DFT results

With r2SCAN+rVV10, we obtain for polar orthorhombic (Pca21) HfO2 with Ce on 6.25% of the cation sites ((001) film at -2% biaxial strain, one quasi-random Hf30Ce2O64 cell) (remark: not checked against measurements) a mean static relative permittivity at constant strain of 20.7, a static dielectric constant perpendicular to the film plane at constant strain of 22.1, an average high-frequency dielectric constant ε∞ of 4.89, a static relative permittivity εr along the long axis a at constant strain of 18.4, a b-axis static k value at fixed strain of 21.7 and an εc at fixed strain (static, polar axis) of 22.1.

Calculations on Al,Ce-codoped polar orthorhombic (Pca2_1) HfO2 with Al on 6.25% and Ce on 3.12% of the cation sites and compensating vacancies on 1.56% of the O sites (0 GPa, Hf29Al2CeO63 quasirandom supercell, single configuration) with PBEsol yield a mean static relative permittivity at constant strain of 24.1, a static relative permittivity εr along the long axis a at constant strain of 20.5, a b-axis static k value at fixed strain of 26.0 and an εc at fixed strain (static, polar axis) of 25.7.